{"compound": "amorphous SiO2 with 4.1 OH/nm²", "system": "reaction O-H* + SiH(NMe2)3 → O-SiH(NMe2)2* + HNMe2 (first ligand exchange), 1.45 nm² surface cell", "method": "rev-vdW-DF2//r²SCAN+rVV10", "remark": "r2SCAN+rVV10 missed its lab check on barriers; a higher saddle may lie on the way; a lower path may exist; one patch of a glass that a learned potential made; the saddle covers only a later part of the step", "Ea (relative to the adsorbed state) [eV]": 0.64, "ΔE‡ measured from the infinitely separated reactants [eV]": -0.55, "barrier for the back reaction of the adsorbed products [eV]": 0.58, "overall energy barrier including desorption (largest rise from any state to a later one) [eV]": 0.64}